With r2SCAN+rVV10, we obtain for orthorhombic Cs2PdSb2 in No. 63 (at 300 kelvin) a phonon frequency below which 50% of the heat is carried of 23 cm^-1 and a phonon frequency below which 90% of the heat is carried of 168 cm^-1. Calculations on Zr3O in R-3c (at 600 K) with r²SCAN yield a phonon frequency below which 50% of the heat is carried of 97 cm^-1 and a phonon frequency below which 90% of the heat is carried of 162 cm^-1. With r²SCAN, we obtain for orthorhombic ZrO2 in No. 62 (at 300 kelvin) a phonon frequency below which 50% of the heat is carried of 81 cm^-1 and a phonon frequency below which 90% of the heat is carried of 232 cm^-1. With r²SCAN, we obtain for orthorhombic Ba2SiO4 in No. 62 (at 300 kelvin) a phonon frequency below which 50% of the heat is carried of 47 cm^-1 and a phonon frequency below which 90% of the heat is carried of 240 cm^-1. Calculations on rhombohedral KScTeSe in No. 160 (at 300 kelvin) with r2SCAN+rVV10 yield a phonon frequency below which 50% of the heat is carried of 65 cm^-1 and a phonon frequency below which 90% of the heat is carried of 140 cm^-1. With r²SCAN, we obtain for w-BAs (at 600 kelvin) a phonon frequency below which 50% of the heat is carried of 181 cm^-1 and a phonon frequency below which 90% of the heat is carried of 246 cm^-1. Calculations on rhombohedral Ba3LaInSe6 in No. 167 (at 300 kelvin) with r2SCAN+rVV10 yield a phonon frequency below which 50% of the heat is carried of 36 cm^-1 and a phonon frequency below which 90% of the heat is carried of 107 cm^-1. Calculations on monoclinic CoTeO4 in No. 10 (at 600 kelvin) with r2SCAN+U+rVV10 yield a phonon frequency below which 50% of the heat is carried of 80 cm^-1 and a phonon frequency below which 90% of the heat is carried of 276 cm^-1. With r²SCAN, we obtain for monoclinic Ti2GeSi in No. 11 (at 300 kelvin) a phonon frequency below which 50% of the heat is carried of 99 cm^-1 and a phonon frequency below which 90% of the heat is carried of 222 cm^-1. Calculations on tetragonal NbP in No. 109 (at 300 kelvin) with r²SCAN yield a phonon frequency below which 50% of the heat is carried of 107 cm^-1 and a phonon frequency below which 90% of the heat is carried of 201 cm^-1. Calculations on L12 TiRh3 (at 600 kelvin) with r²SCAN yield a phonon frequency below which 50% of the heat is carried of 128 cm^-1 and a phonon frequency below which 90% of the heat is carried of 182 cm^-1. With r2SCAN+rVV10, we obtain for monoclinic Cd2As3I in No. 15 (at 300 kelvin) a phonon frequency below which 50% of the heat is carried of 26 cm^-1 and a phonon frequency below which 90% of the heat is carried of 92 cm^-1.